Calculated properties

Q: What does DFT-r2SCAN give for an In atom (bonded to 6 O; 3.80 Å from the defect) (the lower in coupling of 2 such) at an O vacancy holding one H (charge +1; as H on metal; the missing O was bonded to 3 In; nearest metals In at 2.0 Å, In at 2.3 Å, In at 3.4 Å, In at 3.6 Å and In at 3.8 Å) in a-InZnO (In:Zn = 2:1) (remark: such values missed their lab check, which had only other elements; a learned potential made the glass)?
A: The ¹¹⁵In quadrupole coupling C_Q (eQV_zz/h) is -122 MHz and the η (EFG) is 0.76.

Q: What does scalar-relativistic CCSD(T) give for a two-atom system of uncharged Re and Os in free space (lowest potential curve found, separated-atom asymptote set to zero) (remark: not checked against measurements; lacks spin-orbit coupling, which matters here; less sure, as one determinant describes the pair poorly)?
A: The interaction energy ΔE_int at 1.8 Å is -0.117 eV and the interaction energy ΔE_int at 2 Å is -2.400 eV.

Q: What does rev-vdW-DF2 give for an ordered monolayer of the alcohol C12H26O (R-OH → RO* + ½ H2, R = dodecyl) on (111) face of bare aluminum (2-molecule cell, 4.15 molecules/nm²)?
A: The number of gauche defects in the tails is 0 per cell, the avg. no. of bonds to substrate is 2 per molecule and the mean d(O_mol–Al_surf) is 1.97 Å.

Q: What does LAK on r2SCAN geometries give for a Ga atom (bonded to 4 O; 3.98 Å from the defect) (the lower in coupling of 2 such) at an O vacancy (charge 0; the missing O was bonded to 1 In and 2 Ga; nearest metals Ga at 1.5 Å, Ga at 1.7 Å, In at 2.3 Å, In at 3.5 Å and In at 3.6 Å) in amorphous In-Ga oxide (In:Ga = 1:1) (remark: such values missed their lab check; a learned potential made the glass)?
A: The ⁷¹Ga C_Q is -25.2 MHz.

Q: What does rev-vdW-DF2 on r2SCAN+rVV10 geometries give for the reaction Al-O + H2 → Al-H + H-O of one molecule with one Al-O bond in LaAlO3 with an amorphous structure (on average for 3 bonds taken as representative) (remark: barely checked against measurements; a learned potential made the glass; probably about 0.2 eV too low, to judge by coupled cluster on molecules; the search is unsure in glasses with a metal; many such bonds gave no path; at some sites the attacked bond doesn't fully break)?
A: The barrier height ΔE‡ relative to the infinitely separated molecule and glass is 2.31 eV.

Q: What does HSE06-D3(BJ) give for the band of the Si-C stretch of CH3 bonded to Si (mixed with the rock of CH3 bonded to Si; 3 modes per cell) at the reacting site after the step N-H* + SiMe3(NMe2) → N-SiMe3* + HNMe2 on β-Si3N4(10-10) surface terminated with 4.5 NH2 and 4.5 NH per nm² (cell area 1.3 nm²) (remark: the product may have lower forms)?
A: The average length of the bonds undergoing the stretching vibration is 1.875 Å.

Task: estimate the DFT (LDA) result for perovskite-type LaLuO3 (single-domain (111) film, +2% epitaxial strain, P21/c phase, pseudocubic setting a ≤ b ≤ c, T = 0 K, fixed strain) (remark: not checked against measurements).
Answer: out-of-plane dielectric constant between fields of ±1 MV/cm 31.1, induced out-of-plane polarisation at a field of 1 MV/cm 2.66 μC/cm2 and stored energy density at an out-of-plane field of 1 MV/cm 1.33 J/cm³

Task: estimate the DD-PBE0 on HSE06 geometries result for a Li_Al-V_N pair in w-aluminium nitride (charge -2, spin 1/2, about Cs symmetry, nucleus: Al with 3 N at 1.90 to 1.92 Å, with the most spin).
Answer: quadrupole coupling constant C_Q(²⁷Al) -1.45 MHz and net unpaired spin inside the atomic Voronoi polyhedron 0.261 electrons

Task: estimate the DFT-r2SCAN result for an extra Au atom in amorphous Ru72B28 (relaxed from the largest voids, mean over sites) (remark: not checked against measurements; a learned potential made the glass; some hops end in hardly any well).
Answer: saddle-point energy of the lowest-barrier hop relative to bulk Au 4.29 eV

Q: What does LAK on r2SCAN geometries give for an O atom (bonded to 1 In and 2 Ga; 3.78 Å from the defect) at interstitial H (charge -1; as a hydroxyl; nearest metals Ga at 2.5 Å, In at 2.7 Å, In at 3.0 Å, Ga at 3.1 Å and Zn at 3.1 Å) in amorphous mixed oxide of indium, gallium and zinc in the atomic proportions 1:2:1 (remark: such values missed their lab check; a learned potential made the glass; it may ionize in a larger cell; metals trap two of the electrons, and in HSE06 such forms are almost never as stable as charge +1)?
A: The nuclear quadrupole coupling constant C_Q of ¹⁷O is 4.96 MHz.

Q: What does DFT-r2SCAN give for wurtzite GaN with Mg on 16.7% of the cation sites and Hf on 16.7% of the cation sites ((0001) film at 0% biaxial strain, one quasi-random Ga32Mg8Hf8N48 cell) (remark: the same calculation in r2SCAN+rVV10 missed its lab check)?
A: The ε_∞,⊥ is 5.55 and the high-frequency dielectric constant parallel to the c axis is 5.74.

Task: estimate the DFT-r2SCAN result for the recoil ejection of NH4 from the surface of aminated monoclinic HfO2(001), with 3.8 bridging NH2 and 3.8 bridging OH per nm², then modified (added HCl: 5.7 per nm²) (non-covalently held NH4, kicked as one body along the outward surface normal, N depth 0.54 Å from the topmost atom, 1.06 nm² cell, 0 K).
Answer: mean d_N-H within the group before the kick 1.04 Å, H-Cl distance at its nearest contact with the surface (before the kick) 1.88 Å, pre-recoil total Bader charge of the fragment 0.79 e and Bader partial charge on the recoil nitrogen atom before it is kicked -1.31 e

Q: What does LDA on rescaled PBEsol geometries give for the (112) surface of titanium mononitride (space group Fm-3m, no. 225) (bulk-terminated steps on Ti-terminated (111) terraces, most stable edge termination in PBEsol at chemical potentials midway between the elemental limits, lowest-coordinated atom N (CN = 3), N excess of 1.3 per step period versus bulk plus terraces) (remark: not checked against measurements)?
A: The WF is 4.1 eV.
Experimentally, TiN (Fm-3m) has a work function of 4.7 eV.

Task: estimate the r2SCAN on HSE06 geometries result for Li on Zn's site next to S on O's site in wurtzite ZnO (space group P63mc) (charge 0, spin 1/2, about Cs symmetry, nucleus: O with 1 Li at 1.87 Å and 3 Zn at 1.94 to 1.95 Å, 3.19 Å from the atom with the most spin, mean of 2 alike) (remark: this charge is never the stable one; in a test radical the isotropic part was over 25% off the all-electron value).
Answer: ¹⁷O isotropic hyperfine coupling constant -10.6 MHz and ¹⁷O dipolar hyperfine coupling T (A∥ = a_iso + 2T) -9.20 MHz

Q: What does LAK on r2SCAN geometries give for an O atom (bonded to 2 In, 1 Ga and 1 Zn at 1.85 to 2.58 Å) in amorphous In-Ga-Zn oxide (In:Ga:Zn = 2:1:2) (defect-free, quenched sample 6) (remark: such values missed their lab check; a learned potential made the glass)?
A: The nuclear quadrupole coupling constant C_Q of ¹⁷O is 3.44 MHz.

Task: estimate the r2SCAN+rVV10 on rescaled rev-vdW-DF2 geometries result for outward migration of B at the FM Ni(100) surface (1.8 B/nm², subsurface (≤ 2.15 Å deep) → surface, most stable site of each) (remark: not checked against measurements; a host atom moved far off its site).
Answer: overall activation barrier E_a (not ZPE-corrected) 0.66 eV

Task: estimate the DFT-PBEsol result for an individual Zr atom on the (100) surface of Rh (remark: the same calculation in r2SCAN+rVV10 missed its lab check on barriers).
Answer: lowest hopping diffusion barrier 0.809 eV

Q: What does r2SCAN+rVV10 give for the reaction Si-O + CH3OH → Si-OCH3 + H-O of one molecule with one Si-O bond in La2Si2O7 with an amorphous structure (at a typical Si–O–Si linkage of 118°, breaking bond 1.66 Å, target Si bonded to 4 O, leaving O to 2 Si) (remark: barely checked against measurements; a learned potential made the glass; other bonds change too; probably about 0.2 eV too low, to judge by coupled cluster on molecules; the search is unsure in glasses with a metal; includes the molecule's move from another atom, where it may react more easily)?
A: The transition-state energy above the molecule's lowest state beside the bond is 1.25 eV.

Task: estimate the PBE0-D3(BJ)//ωB97X-D3(BJ) result for the reactant complex of the gas-phase protolysis Ti(OH)2Cl2 + H2O → Ti(OH)3Cl + HCl (singlet) (remark: not checked against measurements).
Answer: enthalpy at 298 K with respect to the infinitely separated reactants -36.4 kJ mol⁻¹

Task: estimate the r2SCAN ΔSCF on r2SCAN+rVV10 geometries result for an In atom (in C4H10InO3; bonded to O and C, and to 2 O of the surface) of the adsorbed product of the step O-InEt2* + O3 → O-InEt(OOOEt)* (earlier: InEt3 binds at O-H and loses Et as C2H6) on α-cristobalite SiO2(101) surface with 4.9 single silanol groups per nm² (surface concentration Γ = 0.61 nm⁻²) (remark: its lab check passed, but had no case like this; its calibration, in a metal, may not carry over; the product may have lower forms).
Answer: BE(In 3d5/2) relative to E_vac of the surface prior to adsorption (single-line experimental calibration) 450.92 eV

Q: What does ωB97X-D3(BJ) give for the gas-phase protolysis Al(CH3)2Cl + HBr → Al(CH3)2Br + HCl?
A: The reacting Al-Cl bond length in reactant 1 is 2.11 Å, the Mayer bond order of the reacting Al-Cl bond in the first reactant is 1.14, the Hirshfeld charge of Al in the first reactant is 0.58 e, the bond distance d(H–Br) (reactant 2, reacting bond) is 1.42 Å and the Mayer bond order of the second reactant's reacting hydrogen–bromine bond is 0.99.

Task: estimate the ωB97X-D3(BJ) result for gaseous VH(vinyl)3 (name: hydridotrivinylvanadium).
Answer: centre-to-ligand V–H distance 1.624 Å, minimum center–ligand bond length r(V–C) 1.972 Å, longest center-to-ligand V–C distance 2.005 Å, smallest carbon–vanadium–carbon angle 110 degrees, largest C–V–C bond angle 127 degrees and narrowest C–V–H angle 83 degrees

Q: What does PBEsol on r2SCAN+rVV10 geometries give for a free-standing 4-cation-layer (0001) slab of hexagonal P-3m1 La2O3 (3 NH in place of O on every face per 53 Å² cell, 2×2 surface cell, indices w.r.t. the 3.9 × 3.9 × 6.1 Å cell) (remark: not checked against measurements; sensitive to the arrangement of H)?
A: The vacuum-level difference ΔE_vac between the two sides (absolute value) is 0.00 eV.

Q: What does rev-vdW-DF2//r2SCAN+rVV10 give for the etch step (*Ge)(*GeH)2Ge(NH2) + HCl(g) → (*Ge)(*GeH)GeCl(NH2) + *GeH2 (HCl breaking the Ge-Ge chain bond) on H/Ge(110) at a coverage of one H on every top-layer Ge atom (1.36 nm² surface cell) (remark: not checked against measurements)?
A: The E_rxn (product minus isolated reactants) is 0.80 eV.